Calculated properties

Compound  Case  Method  Remark  Result
amorphous gallium zinc oxide with an atomic Ga:Zn ratio of 1:1  O atom (bonded to 2 Ga and 1 Zn; 2.34 Å from the defect) at an O vacancy (charge 0; the missing O was bonded to 1 Ga and 3 Zn; nearest metals Zn at 1.4 Å, Zn at 1.8 Å, Zn at 2.1 Å, Ga at 2.2 Å and Ga at 3.5 Å)  DFT-r2SCAN  such values missed their lab check; a learned potential made the glass  nuclear quadrupole coupling constant C_Q of ¹⁷O 4.73 MHz; asymmetry parameter η of the electric field gradient tensor 0.68
amorphous In-Ga-Zn oxide (In:Ga:Zn = 3:1:1)  In atom (neighbours O at 2.13, 2.13, 2.16, 2.20 and 2.31 Å; H at 2.02 Å; nearest metal Ga at 3.02 Å; 2.02 Å from the defect) at an O vacancy holding one H (charge -1; as H on metal; the missing O was bonded to 4 In; nearest metals In at 2.2 Å, In at 2.3 Å, In at 2.5 Å, In at 2.6 Å and Ga at 3.5 Å)  LAK ΔSCF on r²SCAN geometries  not checked against measurements; a learned potential made the glass; it may ionize in a larger cell; metals trap two of the electrons, and in HSE06 such forms are almost never as stable as charge +1; without the cell's charged background, about 0.2 eV higher per unit of positive charge  In 3d XPS binding energy shift vs. the mean over In atoms in the defect-free film 0.32 eV